DFT results

- Ta2Ru3IrAl2 (110) in P4mm, #99, 6.5 Å film: r2SCAN meta-GGA surface energy σ 2.3 J/m2
- Hg4Zn3Te7 in Cm, neutral Te vacancy (site 2 of 7), 42-atom cell: r2SCAN meta-GGA average outward movement of the atoms coordinating the defect site 0.074 Å, maximum host-atom displacement 1.911 Å
- HfZr5N3 in Cmmm, neutral Hf vacancy, 36-atom cell: r2SCAN meta-GGA average DOS within approximately ±0.4 eV of the Fermi level 0.534 states/eV per atom
- Ti2VSi3 in Amm2, #38, neutral vacancy on the Si sublattice (site 2 of 3), 36-atom cell, from the pure elements: r2SCAN meta-GGA formation enthalpy 2.0 eV